DFT results

When lithium gallium nitride (Li₃Ga₅N₆) (No. 8) is calculated with HSEsol, the formation energy per atom is -0.59 eV per atom. We ran r2SCAN on BaHgS2 (Pa-3) and found that its r2SCAN high-frequency relative permittivity is 4.98. We ran r²SCAN+rVV10 on K₂BaGa₄Si₈Te₂₄ (No. 89) and found that its formation energy per atom is -0.36 eV per atom. When BaO (P63/mmc) is calculated with r²SCAN, averaged at 300 K, over all directions, the average hole effective mass is 1.45 m_0.